crystal & symmetry & system & method & remark & result \\
\hline
SrVAs2 & I4/mmm, No. 139 & - & PET-OMat-S (machine-learned potential) & - & B_0 64 GPa \\
Al3NPAs & P3m1, No. 156 & uniaxial [0001] strain of +2.4% & PBEsol & doubtful: the k-mesh, or the interpolation on it, may be too coarse & mean nearest-neighbor separation 2.155 Å; minimum distance from P to its nearest neighbors 2.298 Å; largest P–ligand distance in the first coordination shell 2.386 Å \\
BaSnZr2O6 & Amm2, No. 38 & - & PBEsol & - & atomic volume 14.5 Å3/atom \\
HfSe2 & P21/c, No. 14 & - & r2SCAN & without LO-TO splitting & highest-frequency Γ mode without LO–TO splitting 245 cm⁻¹ \\
HfZrO4 & R-3m, No. 166 & - & MACE-MPA-0 (machine-learned potential) & - & atomic volume 11.2 Å3/atom \\
GeSiS2Se2 & C2, No. 5 & - & PET-OMat-S (machine-learned potential) & doubtful: it relaxed to a cell whose proportions differ from the given one's by over 8% & atomic volume 26.7 Å3/atom \\
MnFe2CoNi8 & Pmm2, No. 25 & - & PET-OMat-S (machine-learned potential) & - & atomic volume 11.1 Å3/atom \\
TiSi2C3 & I-4m2, No. 119 & under biaxial strain of -1% in the (001) plane & PBE & doubtful & average ε_∞ 10.81 \\
Au2Ni3Sb2 & Cm, No. 8 & - & WC & doubtful: it includes the strain energy of another functional's geometry & formation enthalpy -0.09 eV atom⁻¹ \\
SnAl & P63/mmc, No. 194 & - & PBE & - & formation enthalpy 0.31 eV atom⁻¹ \\
Sn4S7Se & Cm & -1.5% biaxial strain in the (100) plane & PBE+D3(BJ) & - & unit-cell parameter a 13.40 Å; unit cell dimension b 3.635 Å; length of lattice vector c 12.58 Å; density 4.777 g cm⁻³; mean nearest-neighbor separation 2.576 Å; minimum distance from Se to its nearest neighbors 2.680 Å \\
Pb3Si3N8 & C2 & - & PBEsol & - & density 7.510 g cm⁻³; mean nearest-neighbor separation 1.820 Å; unit-cell parameter a 9.824 Å; unit cell dimension b 7.190 Å; length of lattice vector c 6.804 Å; conventional unit cell angle β 131.2 degrees \\